Crystal	System	Functional	Remark	Segregation energy from its most stable form, off the lattice sites beside an empty Si site, in bulk NiSi2 (negative if bound) (most stable site) [eV]
C substituting for Si at the metastable form of the coincidence interface of Si-terminated NiSi2(111) with N-terminated TiN(111)	0.88 nm² of interface per solute atom, surface cell ratio 7:12, relative rotation 10.9°, residual TiN strain -2.8% / -2.8%	r2SCAN meta-GGA	not checked against measurements; an idealized interface, with no sites tried inside the TiN; the clean interface may be only metastable; the solute relaxes over 1 Å off that site	-2.01